Simulation summary

1. YSc₂In₂N₅ (space group I4mm, No. 107): PBE (remark: doubtful) average ε∞ 11.12, orientationally averaged refractive index in the long-wavelength limit 3.335
2. MnBi(101̄0) surface (space group P6₃/mmc, No. 194), 11.0 Å slab: r2SCAN E_vac − EF 4.33 eV
3. Ti₅Si₃C (space group P6₃/mcm, No. 193), neutral C-on-Si antisite (CSi), periodic cell with 36 atoms: PBEsol average outward displacement of the defect's nearest neighbors -0.059 angstrom, maximum change in position of a host atom 0.236 angstrom
4. hcp Ru(0001) surface (space group P6₃/mmc, No. 194), 4.2 Å slab: PBE+SOC mean density of states in a window of roughly ±0.2 eV centred on EF 1.332 states/eV per atom
5. Si₃GeSn₂(112̄0) surface (space group P3m1, No. 156), d_slab = 8.3 Å, hydrogen termination: PBEsol γ (relative to bulk and molecular H₂) 0.239 J/m²
6. InAlN₂ (space group P3m1, No. 156), neutral In vacancy (VIn), periodic cell with 36 atoms: PBEsol average outward displacement of the defect's nearest neighbors 0.041 angstrom, maximum change in position of a host atom 0.226 angstrom
7. ZnSe, (110) film, about 10 Å thick, with O for the outermost Se: PBEsol mean distance to the closest neighbouring atom 2.173 angstrom, thickness excluding van der Waals radii 6.707 angstrom, distance from a substituted site to the nearest host atom in the film 1.930 angstrom
8. RbZnBr₃ (space group P6₃/mmc, No. 194): MS2 (remark: doubtful: it includes the strain energy of another functional's geometry) formation energy from the elements -1.32 eV per atom
9. WGeSi (space group Cmmm, No. 65), neutral Si-on-W antisite (SiW) (next to 4 Ge and 6 Si), supercell size: 36 atoms, reference: pure elements: PBEsol defect formation enthalpy ΔHf 4.06 eV
10. Fe (space group Fm-3m), neutral Fe vacancy, 27-atom cell, from the pure elements: PBEsol (remark: doubtful) defect formation enthalpy ΔHf 2.32 eV; vs experiment: Fe (α, Im-3m): vacancy formation energy = 1.6 eV (ferromagnetic)
11. Zn2PBr (space group P3m1): PBEsol+D3(BJ) atomic volume 22.5 Å^3/atom
12. TiNiSi₄(112̄0) surface (space group R3̄m, No. 166), 7.3 Å slab: PBEsol γ_surf 1.64 J/m²
13. Zn₃SeTe₂ (space group I4̄m2, No. 119), neutral Se vacancy (VSe), supercell size: 30 atoms, reference: pure elements: r2SCAN+rVV10 defect formation enthalpy ΔHf 3.76 eV
14. SnGeO₄(010) surface (space group P2₁/c, No. 14), 9.3 Å slab: PBEsol mean distance to the closest neighbouring atom 1.899 angstrom, film thickness t from the outermost nuclear positions 8.989 angstrom, smallest interatomic separation 1.825 angstrom
15. rutile GeO2 (space group P42/mnm), (101) surface, 7.3 Å film: PBE conduction band minimum below the vacuum level 5.52 eV
16. SiCO4 (space group C2221): PBEsol (remark: without LO-TO splitting) ω_max(Γ) 1201 1/cm
17. rhombohedral Ni₃S₂: SevenNet-l3i5 (machine-learned potential) formation energy from the elements -0.39 eV per atom; vs experiment: formation enthalpy = -47.5 kcal/mol (298 K, H2-H2S equilibrium)
18. Ti₂AuCu (space group P4mm, No. 99): PET-OMAD-S (machine-learned potential) bulk modulus K 141 GPa
19. Al2InGa3P6 (space group Cm): revPBE+D3(BJ) (remark: doubtful: the cell isn't fully relaxed) me* 0.38 m₀
20. delta-MoN (space group P63mc), S substituting for N (site 2 of 2), 12.5% S: rVV10 mean density of states in a window of roughly ±0.4 eV centred on EF 0.435 states/eV per atom
21. Ga₂AlP₂As(112̄0) surface (space group P3m1, No. 156), 5.9 Å slab: PBE γ_surf 0.76 J/m²
22. Mg₄GaBi (space group R3̄m, No. 166), Ag substituting for Mg (AgMg) (10-fold site), 1 out of 16: PBEsol substitution energy 0.15 eV
23. NaCl-type LuBi(001) surface, 9.2 Å slab: LDA (remark: doubtful) E_vac − EF 4.07 eV
24. GaInAsSb (space group R3m), (11-20) surface, 4.4 Å film: PBE calculated band gap 1.28 eV